* Ra2CdWO6 (Fm-3m): r²SCAN electric field gradient Vzz at Ra 0.00 ×10²¹ V/m², electric field gradient Vzz at Cd 0.00 ×10²¹ V/m², electric field gradient Vzz at W 0.00 ×10²¹ V/m², electric field gradient Vzz at O 3.12 ×10²¹ V/m², ηQ(O) 0.00, O quadrupolar coupling constant CQ (absolute value) 1.93 MHz
* BaCoSi2 (Pmmn): r²SCAN electric field gradient Vzz at Ba -10.9 ×10²¹ V/m², ηQ(Ba) 0.95, Ba quadrupolar coupling constant CQ (absolute value) 62.4 MHz, position of the highest-frequency peak in the barium NQR spectrum 35.6 MHz, electric field gradient Vzz at Co 2.75 ×10²¹ V/m², ηQ(Co) 0.52
* orthorhombic TlAuThTe3 (Cmcm): r²SCAN+rVV10 electric field gradient Vzz at Tl -3.57 ×10²¹ V/m², ηQ(Tl) 0.14, electric field gradient Vzz at Th 9.06 ×10²¹ V/m², ηQ(Th) 0.72, Th quadrupolar coupling constant CQ (absolute value) 682 MHz, position of the highest-frequency peak in the thorium NQR spectrum 189 MHz
* tetragonal CsAcW2O7 (P4/mmm): r²SCAN+U electric field gradient Vzz at W 9.06 ×10²¹ V/m², ηQ(W) 0.00
* monoclinic Pd8SiSb2 (C2/m): r²SCAN electric field gradient Vzz at Si 2.32 ×10²¹ V/m², ηQ(Si) 0.48, electric field gradient Vzz at Sb -2.69 ×10²¹ V/m², ηQ(Sb) 0.90, Sb quadrupolar coupling constant CQ (absolute value) 35.3 MHz, position of the highest-frequency peak in the antimony NQR spectrum 9.48 MHz
* CsAcS2 (R-3m): r²SCAN+rVV10 electric field gradient Vzz at Cs -10.9 ×10²¹ V/m², ηQ(Cs) 0.00, Cs quadrupolar coupling constant CQ (absolute value) 0.901 MHz, position of the highest-frequency peak in the cesium NQR spectrum 0.193 MHz, electric field gradient Vzz at Ac 15.7 ×10²¹ V/m², ηQ(Ac) 0.00
* rhombohedral Sc4MgAgIn2 (R-3m): r²SCAN electric field gradient Vzz at Mg -0.35 ×10²¹ V/m², ηQ(Mg) 0.00, Mg quadrupolar coupling constant CQ (absolute value) 1.69 MHz, position of the highest-frequency peak in the magnesium NQR spectrum 0.507 MHz, electric field gradient Vzz at Ag 2.73 ×10²¹ V/m², ηQ(Ag) 0.00
* orthorhombic Rb7Au5H2 (Immm): r²SCAN electric field gradient Vzz at H 1.25 ×10²¹ V/m², ηQ(H) 0.06, H quadrupolar coupling constant CQ (absolute value) 0.087 MHz, position of the highest-frequency peak in the hydrogen NQR spectrum 0.066 MHz
* orthorhombic CsGdCdTe3 (Cmcm): r²SCAN+rVV10 electric field gradient Vzz at Cs 2.80 ×10²¹ V/m², ηQ(Cs) 0.28, Cs quadrupolar coupling constant CQ (absolute value) 0.232 MHz, position of the highest-frequency peak in the cesium NQR spectrum 0.049 MHz, electric field gradient Vzz at Gd 6.81 ×10²¹ V/m², ηQ(Gd) 0.05
* tetragonal Y2Ir3AuGe4 (P-4m2): r²SCAN electric field gradient Vzz at Y 3.89 ×10²¹ V/m², ηQ(Y) 0.38
* tetragonal Ga2PoSe4 (I4/m): r²SCAN+rVV10 electric field gradient Vzz at Se -11.1 ×10²¹ V/m², ηQ(Se) 0.31
* monoclinic Sr8Pt2In (C2/m): r²SCAN electric field gradient Vzz at In -1.53 ×10²¹ V/m², ηQ(In) 0.58, In quadrupolar coupling constant CQ (absolute value) 28.6 MHz, position of the highest-frequency peak in the indium NQR spectrum 4.64 MHz
* Lu(SeO3)F (P21/c): r²SCAN electric field gradient Vzz at Lu 9.38 ×10²¹ V/m², ηQ(Lu) 0.85, Lu quadrupolar coupling constant CQ (absolute value) 791 MHz, position of the highest-frequency peak in the lutetium NQR spectrum 156 MHz, electric field gradient Vzz at Se -36.3 ×10²¹ V/m², ηQ(Se) 0.19
* tetragonal Sr2Pt3GeSi4 (P-4m2): r²SCAN electric field gradient Vzz at Sr -2.47 ×10²¹ V/m², ηQ(Sr) 0.77, Sr quadrupolar coupling constant CQ (absolute value) 18.2 MHz, position of the highest-frequency peak in the strontium NQR spectrum 2.89 MHz, electric field gradient Vzz at Ge -15.2 ×10²¹ V/m², ηQ(Ge) 0.00
* RbVI3 (P63cm): r²SCAN+U+rVV10 electric field gradient Vzz at Rb 1.49 ×10²¹ V/m², ηQ(Rb) 0.37, Rb quadrupolar coupling constant CQ (absolute value) 4.82 MHz, position of the highest-frequency peak in the rubidium NQR spectrum 2.46 MHz
* rhombohedral Ca2Pt3Ga (R-3m): r²SCAN electric field gradient Vzz at Ca -0.13 ×10²¹ V/m², ηQ(Ca) 0.00, Ca quadrupolar coupling constant CQ (absolute value) 0.132 MHz, position of the highest-frequency peak in the calcium NQR spectrum 0.028 MHz, electric field gradient Vzz at Ga -5.92 ×10²¹ V/m², ηQ(Ga) 0.00
* monoclinic La2RuGe (P21/m): r²SCAN electric field gradient Vzz at Ru -10.3 ×10²¹ V/m², ηQ(Ru) 0.68, Ru quadrupolar coupling constant CQ (absolute value) 114 MHz, position of the highest-frequency peak in the ruthenium NQR spectrum 31.9 MHz, electric field gradient Vzz at Ge 4.06 ×10²¹ V/m², ηQ(Ge) 0.49
* orthorhombic Ti3MoSn2 (Cmmm): r²SCAN electric field gradient Vzz at Mo -1.02 ×10²¹ V/m², ηQ(Mo) 0.05, Mo quadrupolar coupling constant CQ (absolute value) 0.544 MHz, position of the highest-frequency peak in the molybdenum NQR spectrum 0.163 MHz, electric field gradient Vzz at Sn -4.78 ×10²¹ V/m², ηQ(Sn) 0.62
* monoclinic ordered PdIn0.5Ga0.5 (P21): r²SCAN electric field gradient Vzz at In -8.73 ×10²¹ V/m², ηQ(In) 0.23, In quadrupolar coupling constant CQ (absolute value) 163 MHz, position of the highest-frequency peak in the indium NQR spectrum 27.0 MHz, electric field gradient Vzz at Ga -6.86 ×10²¹ V/m², ηQ(Ga) 0.09
* orthorhombic Nd2MoTe3O12 (Pnma): r²SCAN+rVV10 electric field gradient Vzz at Mo -6.67 ×10²¹ V/m², ηQ(Mo) 0.82, Mo quadrupolar coupling constant CQ (absolute value) 3.55 MHz, position of the highest-frequency peak in the molybdenum NQR spectrum 0.968 MHz
* WRh4Ir2 (C2/m): r²SCAN electric field gradient Vzz at W 4.56 ×10²¹ V/m², ηQ(W) 0.47
* monoclinic VWSi4 (C2/m): r²SCAN electric field gradient Vzz at V -2.44 ×10²¹ V/m², ηQ(V) 0.13, V quadrupolar coupling constant CQ (absolute value) 3.07 MHz, position of the highest-frequency peak in the vanadium NQR spectrum 0.657 MHz, electric field gradient Vzz at W -15.2 ×10²¹ V/m², ηQ(W) 0.14
* tetragonal Ti2MnNiIr2Ga2 (P-4m2): r²SCAN electric field gradient Vzz at Ga -2.54 ×10²¹ V/m², ηQ(Ga) 0.94, Ga quadrupolar coupling constant CQ (absolute value) 10.5 MHz, position of the highest-frequency peak in the gallium NQR spectrum 5.97 MHz
* triclinic BiMnVO5 (P-1): r²SCAN+U electric field gradient Vzz at Bi -72.2 ×10²¹ V/m², ηQ(Bi) 0.31, Bi quadrupolar coupling constant CQ (absolute value) 737 MHz, position of the highest-frequency peak in the bismuth NQR spectrum 122 MHz, electric field gradient Vzz at Mn 2.25 ×10²¹ V/m², ηQ(Mn) 0.22